r²SCAN+SOC run on HfAuAg (No. 107), neutral C in an interstitial position, 27-atom simulation cell, with respect to the elemental phases (remark: doubtful: it includes the strain energy of another functional's geometry) finished: formation energy = 1.93 eV